DFT results

Formula; Case; Method; Remark; Strongest-binding-site segregation energy, relative to the most stable site in bulk Cu (negative if bound) [eV]
Σ27 (115)[1-10] symmetric tilt GB in fcc Cu containing P; solute coverage 1.0 atoms/nm²; DFT-r2SCAN; "this method missed its lab check; may depend on the cell's size"; -0.28